DFT results

[ωB97M-V/SMD//B3LYP-D4 with no outer waters] [Ru(NO3)(OH)(H2O)4] in water, octahedral, singlet, ligand bound by 1 O; ligand, in any protonation state: nitrate: IAO net charge q(Ru) = 0.90 e, IAO charge on the NO3 ligand = -0.79 e, average H2O ligand charge (IAO) = 0.15 e, intrinsic atomic orbital (IAO) charge of the hydroxo ligand = -0.69 e, most positive IAO partial charge among the hydrogen atoms = 0.432 e
[optB88-vdW on rev-vdW-DF2 geometries] clean (100) facet of TiN, ordered monolayer of the thiol C10H5F17S (R-SH → RS* + ½ H2, R = 1H,1H,2H,2H-perfluorodecyl), areal density 3.74 nm⁻², 2-molecule supercell (remark: not checked against measurements; noisy by about 0.05 eV): substrate workfunction (WF) before SAM deposition = 3.19 eV
[HSE06 ΔSCF on r²SCAN+rVV10 geometries] bare, unpassivated (0001) surface of the α polymorph of Al2O3, F atom (bonded to C; F-C 1.33 Å; one of 3 alike) of intact adsorbed hexafluorobutadiene, surface coverage 0.73 nm⁻² (remark: not checked against measurements): F 1s CLS (ref. F bonded to C in C4F6 gas, heavy-neighbour distance 1.31 Å) = -2.57 eV
[PBEsol] a single Cu adatom at a B step (with a triangular microfacet), with Ti in every second site of its edge, of Cu(111) (remark: the same calculation in r2SCAN+rVV10 missed its lab check on metal adatoms; the added element's arrangement is assumed): energy change on adsorbing a free atom at the step's foot (negative if bound) = -3.851 eV
[RPBE + harmonic transition-state theory on rescaled rev-vdW-DF2 geometries and vibrations] outward hopping of N atoms at the stepped (321) facet of Mo, 1.8 N atoms/nm², from the most stable subsurface site within 2.15 Å of the surface to the most stable surface site: log₁₀[k(200 °C)/s⁻¹] = 4.6, log₁₀[k(300 °C)/s⁻¹] = 6.1, log₁₀[k(400 °C)/s⁻¹] = 7.1
[optB88-vdW//r²SCAN+rVV10] amorphous SiO2 with 4.1 OH/nm², reaction GeH4 → GeH3* + H* (with the H going to the surface's O, opening one of the surface's Si-O bonds), slab cell with a surface area of 1.45 nm² (remark: not checked against measurements; one patch of a glass that a learned potential made; the reference surface relaxed to a lower form; the slab has a lower form): energy of the adsorbed products relative to the separated reactants = 0.45 eV
[rev-vdW-DF2//r²SCAN+rVV10] elemental Co in bulk form [P63/mmc], etch reaction Co(s) + 3 CO(g) → Co(CO)3(g) (remark: only r2SCAN+rVV10 has a lab check's verdict): overall reaction energy per atom removed = -0.65 eV
[ωB97M-V//ωB97X-D3(BJ)] the gas-phase dissociation Si(nPr)F2⁻ → SiF2⁻ + nPr (remark: not checked against measurements): dissociation energy at 0 K = 3.02 eV
[r2SCAN] underdense amorphous InGaZnO4 of density 4.75 g/cm³, O atom (bonded to 1 In and 2 Ga; 2.96 Å from the defect) at an O vacancy holding one H (charge -1; as H on metal; the missing O was bonded to 1 In, 2 Ga and 1 Zn; nearest metals Ga at 1.9 Å, Ga at 2.2 Å, In at 2.3 Å, Ga at 2.9 Å and Zn at 3.0 Å) (remark: not checked against measurements; a learned potential made the glass; metals trap two of the electrons, and in HSE06 such forms are almost never as stable as charge +1; without the cell's charged background, about 0.2 eV higher per unit of positive charge; with the core hole its sign may differ): O 1s BE shift (initial state only) vs. mean O BE of the defect-free film = -0.22 eV, O 1s binding energy shift in the initial-state approximation, relative to the same atom without the defect = 0.03 eV
[PBEsol on r²SCAN+rVV10 geometries] SrHfO3 (perovskite, 8 f.u. cell, 2 Ca in place of Sr), single SQS realization in space group P21/m, no external stress, a ≤ b ≤ c in the pseudocubic frame (remark: this method missed its lab check): optical relative permittivity parallel to a = 4.43, ε_∞ (E ∥ b) = 4.42, c-axis electronic dielectric constant = 4.47
[PBEsol on rescaled r²SCAN geometries] silver (Ag) [Fm-3m], free-standing (111) nanofilm (thickness 4.98 nm), thickness 21 ML, temperature 300 K, current direction [10-1] (remark: not checked against measurements): ballistic conductance per unit width G/W = 57.7 G₀/nm, ballistic electrical conductance divided by cross-section area = 0.910 ×10¹⁵ S/m², per-area ballistic conductance ratio (G/A)/(G/A)_bulk = 0.983, relative conductivity σ/σ_bulk (constant-τ approximation, same τ for both) = 0.937
[r2SCAN] rutile GeO2 [P42/mnm], As on Ge's site, charge -1, atom: As with 6 O at 2.02 to 2.03 Å, part of the defect: ground-state q_Bader(As) = 1.92 e
[LDA on PBEsol geometries] dinickel silicide (Ni2Si) [Pnma], random distribution of nickel vacancies, 3.1 defects per 100 lattice sites, i.e. 5% of the Ni sublattice: electronic density of states at the Fermi energy, N(E_F) = 0.46 states/(eV atom)
[r²SCAN+rVV10] F2 adsorbed on 4H-SiC(0001), with one H on each top Si atom, coverage 1.02 per nm², reacted: split into F (on Si) and HF (with H from the surface, unbound), 1 F-F bond opened (remark: not checked against measurements; other products may be lower): reaction energy for chemisorption from the gas, with reaction at the surface (negative = exothermic) = -7.27 eV
[LC-ωPBE-D3(BJ)/SMD//B3LYP-D4 with no outer waters and a literature proton hydration energy] aqueous half-reaction [MoO2(H2O)4]²⁺ + e⁻ ⇌ [MoO(OH)2(H2O)3]⁺ (remark: the same calculation in ωB97M-V/SMD missed its lab check; the method's mean absolute error on like measurements is 0.44 V): E° vs SHE = 1.11 V
[one-shot HSE06 on r²SCAN+rVV10 orbitals and geometries] (-201)-oriented freestanding β-Ga2O3 (C2/m) film 6 cation layers thick, Miller indices referred to a 12.2 × 3.0 × 5.8 Å cell, 2×1 surface cell, 6 H2O adsorbed per 45 Å² cell on each surface (remark: not checked against measurements; some molecules are loosely bound and turn easily; sensitive to the arrangement of H; the k-mesh can miss a band edge): E_vac − E_CBM(bulk) averaged over both faces = 3.77 eV